Simulation summary

O interstitial near the amorphous HfO2/amorphous InGaZn4O7 interface, within amorphous HfO2, 1.2 Å off interface 1, attached to 2 O in charge state q = +2, to 2 Hf and 1 Zn in charge state q = -2 | TASK (remark: one site in one model; the glass itself may hold the carrier; includes a wider rearrangement of the stack; the defect moves or rebonds away from this site; the same calculation in HSE06 missed its lab check) | thermodynamic transition level ε(0/-2) relative to the valence band maximum of amorphous InGaZn4O7: 0.90 eV
(112) surface of tetragonal (P42/nmc) Hf0.5Zr0.5O2, indexed on the primitive cell, with water at a chemical potential of -1.0 eV from a free molecule's energy at 0 K, lowest termination found | r2SCAN+rVV10 (remark: not checked against measurements) | water coverage: 8.2 H2O per nm²